Calculated properties

Q: What does PET-OMAD-S (machine-learned potential) give for rhombohedral VWCN [R3m, No. 160] (remark: without LO-TO splitting)?
A: The highest optical phonon frequency at Γ is 753 cm^-1.

Task: estimate the PET-MAD-S 1.6 (machine-learned potential) result for Zr3Nb3Ga2 [Pmm2] (remark: without LO-TO splitting).
Answer: highest optical phonon frequency at Γ 214 cm^-1